DFT results

[ωB97X-D3(BJ)] intermediate species in the vapor-phase ligand exchange of Ir(CH2CHCH2)(CO)3 with Si2H6 producing IrH(CO)3 and CH2CHCH2SiH2SiH3, singlet, of the bonds the reaction breaks or makes it has only Ir-C (old) and Ir-H (new): d(Ir–C) for the bond broken by the reaction = 2.17 Å, MBO of the Ir–C bond that breaks in the reaction = 0.80, d(Si–H) for the bond broken by the reaction = 2.68 Å, MBO of the Si–H bond that breaks in the reaction = 0.08, Ir–H distance (bond formed in the reaction) = 1.62 Å, Mayer bond order of the Ir–H bond formed in the reaction = 0.77
[transition-state theory on rev-vdW-DF2//r²SCAN+rVV10] bare TiN(100) slab, bis(cyclopentadienyl)ruthenium adsorbed on a full inhibitor layer of bis(dimethylamino)dimethylsilane (bound by SiMe2(NMe2)2 → SiC4H12N* + C2H6N*; 1.1 per nm²), cell footprint 1.78 nm² (remark: not checked against measurements; its electronic state is in doubt; with estimated vibrations): molecular desorption activation energy from the local Arrhenius slope at 250 °C = 0.42 eV, log10 of the first-order rate constant for molecular desorption in s⁻¹ at 150 °C = 11.3, log10 of the first-order rate constant for molecular desorption in s⁻¹ at 250 °C = 12.3, log10 of the first-order rate constant for molecular desorption in s⁻¹ at 350 °C = 12.9
[r²SCAN+rVV10] Cu(100), with half a layer of Cl in fourfold hollows (c(2×2)), reaction SiMe3(NMe2) → C5H14NSi* + H* (by C-H scission, with the H going to the surface's Cl; SiMe3(NMe2) = (dimethylamino)trimethylsilane), cell footprint 1.01 nm² (remark: this method missed its lab check on barriers): barrier height measured from the adsorbed state = 2.20 eV, ΔE‡ relative to the separated reactants = 1.62 eV
[rev-vdW-DF2] elementary step CHCHC(CHC)CHC* + * → CCHC(CHC)CHC* + H* on Ni(111) (remark: not checked against measurements): reaction energy relative to isolated adsorbed species, without coadsorbate interactions = -0.01 eV
[LAK ΔSCF on r²SCAN geometries] TiN(111)/monoclinic HfO2(001)/TiN(111) capacitor, O atom (bonded to 2 Hf at 2.11 to 2.36 Å and 3 Ti at 2.12 to 2.38 Å; 1.4 Å outside the electrode's outer plane) in a stack (remark: atoms' shifts narrowly missed their lab check; one small model of the interface; the shift's zero is unsure by a few tenths of an eV): O 1s BE shift (reference: mean peak position in monoclinic HfO2(001), 3–5.5 Å from the metal) = 0.17 eV
[rev-vdW-DF2] reaction SiH3I* → SiH2I* + H* on Ru/Si-terminated CsCl-type RuSi(110) (remark: this method missed its lab check; it probably has a faster way to split): E_a,app (from the gas-phase reactant) = -1.47 eV
[HSE06 on r²SCAN geometries] In-Zn-O in the amorphous phase (In:Zn at. ratio 1:3), Zn atom (bonded to 5 O; 3.44 Å from the defect) at interstitial H (charge +1; as a hydroxyl; nearest metals Zn at 2.5 Å, Zn at 2.5 Å, Zn at 2.6 Å, Zn at 2.6 Å and Zn at 2.6 Å) (remark: such values missed their lab check; a learned potential made the glass; includes a lasting rearrangement of the glass): ⁶⁷Zn NMR quadrupolar coupling parameter C_Q = 18.8 MHz
[HSE06 on r²SCAN geometries] amorphous InGaZnO4 of low density (4.75 g/cm³), In atom (bonded to 6 O; 3.78 Å from the defect) at an O vacancy holding one H (charge +1; as H on metal; the missing O was bonded to 2 Ga and 1 Zn; nearest metals Ga at 1.7 Å, Ga at 1.9 Å, Zn at 2.3 Å, Ga at 3.6 Å and In at 3.8 Å) (remark: such values missed their lab check, which had only other elements; a learned potential made the glass): nuclear quadrupole interaction constant C_Q(¹¹⁵In) = -94 MHz
[rev-vdW-DF2] elementary step CCHCHCCCH2CC* + * → CCHCHCCCHCC* + H* on Ir(211) (remark: not checked against measurements): reaction energy relative to isolated adsorbed species, without coadsorbate interactions = 0.01 eV
[PBEsol] otherwise H-terminated Si(001)-2×1, band of the umbrella of SiH3 bonded to Ge (one mode per cell) at the reacting site after the step SiH3CH3(g) → SiH3* + CH3* (at the two atoms of one dimer (bare Ge and bare Ge)), cell covering 2.4 square nanometres (remark: not checked against measurements; the product may have lower forms): out-of-plane IR intensity per cell = 110 km/mol
[rev-vdW-DF2] SiH2 adsorbed on Si-terminated ZrSi2(021) (axes c < a < b): minimum Si-Si bond length between adsorbate and surface = 2.32 Å, nearest surface Zr distance from adsorbate Si = 2.86 Å, nearest surface Zr distance from adsorbate H = 2.10 Å, largest Si-H bond length inside the adsorbate = 1.61 Å
[harmonic transition-state theory on r²SCAN+rVV10//rev-vdW-DF2] elementary step Al(CH3CH(CH2)CH3)Br2* → Br* + Al(CH3CH(CH2)CH3)Br* on the Al termination of Al3Ti(110) (remark: the same calculation in rev-vdW-DF2 missed its lab check on barriers): log10 k_f(200 °C) in s⁻¹ = 11.4, log10 k_f(300 °C) in s⁻¹ = 11.6, log10 k_f(400 °C) in s⁻¹ = 11.8, log10 of the reverse reaction rate per site in s⁻¹ at unit coverages and 300 °C = 12.0, log10 of the reactive sticking coefficient at 300 °C = 0.0